Computed values

transition-state theory on ωB97M-V//r2SCAN+rVV10 run on alpha-cristobalite SiO2 (101) surface, single silanol coverage 4.9 /nm², reaction O-Sb(OEt)2* + H → O-Sb(OEt)* + EtOH (ligand's removal by a hydrogen atom; following O-H* + Sb(OEt)3 → O-Sb(OEt)2* + EtOH; the grafted Sb is bonded to one O of the surface), in-plane supercell area 1.63 nm² (remark: not checked against measurements; a lower path may exist) finished: log₁₀ of the rate of crossing the barrier from the gas, per free site, in s⁻¹, at p = 1 Torr and T = 100 °C = -5.2, log₁₀ of the rate of crossing the barrier from the gas, per free site, in s⁻¹, at p = 1 Torr and T = 200 °C = -3.1, log₁₀ of the rate of crossing the barrier from the gas, per free site, in s⁻¹, at p = 1 Torr and T = 300 °C = -1.7, log₁₀ of the rate of crossing the barrier from the gas, per free site, in s⁻¹, at p = 1 Torr and T = 400 °C = -0.8